TmCoGe2(110) (space group Cmcm), spin-paired calculation by r²SCAN → E_surf 1.2 J/m2
NiZn4(111) (space group P2_13), spin-paired calculation by r²SCAN → E_surf 1.2 J/m2